Task: estimate the r²SCAN+rVV10 result for a surface Hf atom (bonded to 6 O, and to C of the adsorbate; 0.8 Å below the adsorbate-free surface's top heavy atom) beside reacted AlMe3 (split into C2H6Al (on Hf and O) and CH3 (on Hf)) on bare monoclinic HfO2(001) (coverage 0.95 per nm²) (remark: the surface is metastable, as it has a lower form; other products may be lower).
Answer: smallest bond length d(Hf–O) 2.00 angstrom, longest Hf–O bond 2.45 angstrom and surface–adsorbate Hf–C bond length 2.48 angstrom